DFT results

crystal & system & method & effective coordination number of tungsten & average bond distance of W to its bonded neighbors [Å] & effective coordination number of oxygen & average bond distance of O to its bonded neighbors [Å] \\
\hline
antipolar orthorhombic (Pbca) Hf0.5Zr0.5O2 with La on 6.25% of the cation sites and W on 3.12% of the cation sites & stress-free, one quasi-random Zr15Hf14La2WO64 cell & r2SCAN+rVV10 & 6.5 & 1.979 & 3.3 & 2.138 \\
Sc/W-codoped Hf0.5Zr0.5O2 in the antipolar Pbca phase, 12.5 cation% Sc and 6.25 cation% W & stress-free, one quasi-random Hf13Zr13Sc4W2O64 cell & r2SCAN+rVV10 & 6.4 & 1.971 & 3.3 & 2.119 \\